First-principles data

PBEsol predicts that Cu2Cd3HgGa2Se8 in C2 has an alloy formation enthalpy from the I-42m parent compounds CuHg2GaSe4 and CuCd2GaSe4 of 0.519 meV per atom.